DFT results

Formula, Space group, System, Functional, Result
(110) Br1 Lu1 O2 Se2 Y2 surface, I4mm, -, r²SCAN, surface energy 0.95 J/m²
antiperovskite Ca3SnO, -, -, r²SCAN+rVV10, density 3.83 g/cm³; energy above competing phases -68 meV/atom; cohesive energy 4.44 eV/atom
(221) Nb4 Ni1 Si1 surface, P4/mcc, no spin, r²SCAN, surface energy 2.67 J/m²
MgHgTe2, R3m, -, G0W0@r²SCAN (with r²SCAN's spin-orbit coupling added), calculated least direct gap by G0W0 with spin-orbit coupling 0.96 eV; calculated excess of the least direct gap over the band gap by G0W0 with spin-orbit coupling 0.00 eV
Cd4 Te5 Zn1, I-4, elements: metals, r²SCAN+rVV10, energy of the cheapest swap of two unlike atoms 0.05 eV
CaHf4N5, R-3m, -, r²SCAN, volume 12.1 Å³ per atom
Ga3 Ru4 Zr1, R-3m, -, r²SCAN, net magnetic moment 0.00 μB per atom
As2SO6, P21212, -, HSE06, calculated band gap 5.79 eV